Calculated properties

crystal & symmetry & case & theory & result \\
\hline
(100)-oriented monoclinic Co3Ni7 surface & C2/m, no. 12 & - & r²SCAN & γ_surf 2.53 J/m2 \\
orthorhombic divanadium phosphide & Pnma, no. 62 & - & r²SCAN & mass density 5.86 g/cc; energy above the lowest-energy combination of other phases -9 meV atom⁻¹; cohesive energy Ec 5.11 eV atom⁻¹; density of states at the Fermi level 0.64 per eV per atom \\
Fe8Co & I4/mmm & - & Meep, on r²SCAN & contrast of the reticle's dense line/space pattern 94.3 %; best focus (BF) difference between two pitches on the photomask 16.2 nm \\
cubic TaPd3 & Pm-3m, no. 221 & - & r²SCAN & theoretical band gap 0.00 eV \\
AgAuTe & P21/c & - & HSE06 & theoretical band gap 0.00 eV \\
hexagonal AuPb & P63/mmc, no. 194 & - & r²SCAN & E_form -0.11 eV atom⁻¹ \\
hexagonal Ge3As2O9 & P63/m, no. 176 & - & HSE06 & theoretical band gap 5.07 eV \\
ScGaO3 & C2/m & temperature: 300 & Boltzmann equation in PET-MAD, on a structure that the potential relaxed and DFT didn't & κC/(κP + κC) at room temperature (phonon BTE, ML potential) 1.55 %; MLIP-BTE ratio of four-phonon to total scattering for heat-conducting modes at room temperature 4.5 %; phonon MFP at 50% of cumulative κL at room temperature from the Boltzmann transport equation with an MLIP 52.2 nm; lattice thermal conductivity κa at room temperature (Boltzmann transport, ML potential) 14.70 W/m-K; BTE-calculated LTC along the b axis at room temperature using a machine-learning force field (MLFF) 28.57 W/m-K; κph ∥ c (300 K, BTE, ML potential) 16.89 W/m-K \\